DFT results

Calculations on a (100)-oriented orthorhombic Zn₂AlNO₂ surface in #36 (4.7 Å film) with r²SCAN+D3(BJ)-ATM yield an E_surf of 1.18 J m-2.
With r²SCAN-L, we obtain for a P atom occupying a Se lattice site (P_{Se}) in tetragonal CuAl₂Se₄ in #111 (1 in 16) (remark: doubtful: it includes the strain energy of another functional's geometry) a ΔE_sub of 1.29 eV.
Calculations on a (010)-oriented M-type gadolinium tantalate surface (11.0 Å film) with r²SCAN yield an ionization potential (IP) of 7.29 eV.
Calculations on the (100) surface of Ga2AsSb in Pmn21 (6.2 Å film) with r²SCAN yield an E_surf of 0.63 J m-2.